Simulation summary

When Mg2Zr2N (P-3m1) is calculated with r2SCAN, the shear modulus μ is 58 GPa and the elastic modulus is 140 GPa.

When the YNi4Si (110) surface (Cmmm) is calculated with r2SCAN (remark: on the YNi side of (110), nearest to Ni), the energy barrier for N2 dissociation from the molecularly adsorbed state (r²SCAN) is 1.46 eV, the r2SCAN transition-state energy for N2 dissociation is -0.44 eV and the DFT-r2SCAN energy of side-by-side N2 dissociation products is -1.16 eV.

When H in an interstitial position in scheelite hafnium germanate is calculated with the study of a defect (r²SCAN, against HSE06's band edges), the formation energy of the defect with the Fermi level at mid-gap, under growth conditions that favour it is 1.47 eV.

We ran r²SCAN+rVV10 on the TiGeTe4 (010) surface (Cmc21) and found that its surface energy per unit area is 0.19 J m⁻².

When the TaMnCoAl (311) surface (F-43m) (non-spin-polarized) is calculated with r2SCAN (remark: may be polar), the surface energy per unit area is 3.33 J m⁻².

When SrHfN2 (P4/nmm) is calculated with r2SCAN, the shear modulus μ is 47 GPa and the elastic modulus is 126 GPa.

When MnP2O7 (P21) is calculated with r²SCAN+U, the largest atom-resolved magnetic moment is 2.58 Bohr magnetons, the saturation magnetic polarisation Js is 0.00 T and the energy of the lowest non-ferromagnetic order relative to the ferromagnetic state is -2 meV per magnetic atom.

We ran HSEsol on MgAl6Si4C9 (C2/c) and found that its net magnetic moment μ is 0.00 Bohr magnetons per atom.

We ran r2SCAN on the CuAl (110) surface (Pm-3m) (slab: large) and found that its ΔE_Cl* (r2SCAN) is -1.04 eV.

We ran r2SCAN on CALYO (CaYAlO4) (I4mm) and found that its ΔEf is -3.50 eV per atom.

We ran r2SCAN on LiCa3YMg3SeS7 (Cm) and found that its net magnetic moment μ is 0.00 Bohr magnetons per atom.

When WCo5 (P63/mmc) is calculated with r2SCAN, the shear modulus μ is 110 GPa and the elastic modulus is 289 GPa.